Computed values

Crystal; Symmetry; Method; Result
KLi4TlBi2; P4/mmm, tetragonal; r2SCAN shifted to the HSE06 gap; "RI at 589 nm (polarization ⊥ c) 2.19; n_c(589 nm) 2.71"
SrAg6O4; Pnna; r2SCAN shifted to the HSE06 gap; "refractive index n_a at 589 nm 2.70; refractive index n_b at 589 nm 2.76; n_c(589 nm) 2.71"
Mg30ZnFeO32; P4/mmm, tetragonal; r2SCAN+U shifted to the HSE06 gap; "RI at 589 nm (polarization ⊥ c) 1.75; n_c(589 nm) 1.76"
potassium tetrachlorostannate(II); Cmmm, orthorhombic; r2SCAN+rVV10 shifted to the HSE06 gap; "refractive index n_a at 589 nm 1.76; refractive index n_b at 589 nm 1.79; n_c(589 nm) 1.81"